Calculated properties

formula & space group & case & functional & remark & strain normal to the (110) plane [%] \\
\hline
CoIn$_{12}$Ni & #139 & ε$_{biax}$ = -1.5% in the (110) plane & DFT-r2SCAN & - & 1.337 \\
Fe3Co3Ni & I4mm & +2.4% biaxial strain in the (110) plane & DFT-r2SCAN & - & -4.177 \\
FePd4Ni4 & I4/mmm & -3% biaxial strain in the (110) plane & DFT-r2SCAN & - & 3.693 \\
Ag$_2$MgSe$_4$Sn & #121 & ε$_{biax}$ = +1.5% in the (110) plane & DFT-HSE06 & - & -1.361 \\
Ge$_3$Pb & #115 & ε$_{biax}$ = +1% in the (110) plane & DFT-r2SCAN & - & -0.897 \\
Mg3La4Ge & P4/mmm & +1% biaxial strain in the (110) plane & DFT-r2SCAN & - & -0.550 \\
Al$_5$FeHf & #123 & ε$_{biax}$ = -1.2% in the (110) plane & DFT-r2SCAN & - & 0.835 \\
Mn$_7$Pd$_9$ & #139 & ε$_{biax}$ = +2.4% in the (110) plane & DFT-PBEsol & not the ground state & -2.130 \\
AgHfZr$_2$ & #123 & ε$_{biax}$ = +2% in the (110) plane & DFT-r2SCAN & - & -2.389 \\
SZr & #129 & ε$_{biax}$ = +3% in the (110) plane & DFT-r2SCAN & - & -0.950 \\
chalcopyrite As$_2$CdSn & #122 & ε$_{biax}$ = +0.75% in the (110) plane & DFT-PBEsol & - & -0.569 \\
UPd5Al2 & I4/mmm & +1.5% biaxial strain in the (110) plane & DFT-PBEsol & - & -1.588 \\
HfNi4S4 & I-42m & +1% biaxial strain in the (110) plane & DFT-r2SCAN & - & -1.186 \\
PtRhScSn & #119 & ε$_{biax}$ = +3% in the (110) plane & DFT-r2SCAN & - & -1.629 \\
AlBN$_2$ & #115 & ε$_{biax}$ = -3% in the (110) plane & DFT-PBEsol & - & 2.508 \\
Cu$_4$O$_3$ & #141 & ε$_{biax}$ = -0.8% in the (110) plane & DFT-r2SCAN & - & 1.436 \\